DFT results

According to r²SCAN+rVV10, the ligand transfer F* + SiCl(CH3)3 → Cl* + SiF(CH3)3, which hands Cl to a top Si atom (originally bonded to 3 O and 1 F) on a-SiO₂ with 4.1 F/nm² (1.45 nm² surface cell) (remark: one patch of a glass that a learned potential made; the surface is metastable, as it has a lower form) has a ZPE correction to E_a (from the adsorbed state) of -0.01 eV, a ΔZPE‡ (separated reactants → TS) of 0.02 eV, a ZPVE correction to the adsorption energy before reaction of 0.03 eV and a ΔZPE of reaction (separated reactants → separated products) of -0.01 eV.
At the r²SCAN+rVV10 level, the reaction Ge-H* + MgCp2 → Ge-Mg(C5H5)* + CpH (ligand exchange on a hydrogen-ended surface) on Ge(100)-(2×1), with one H on each dimer atom (1.28 nm² cell) shows a zero-point vibrational contribution to the activation energy out of the adsorbed precursor state of -0.06 eV, a difference in zero-point energy between the transition state and the separated reactants of -0.05 eV, a change in zero-point energy on adsorption, before reaction of 0.01 eV and a ΔZPE of reaction (separated reactants → separated products) of 0.06 eV.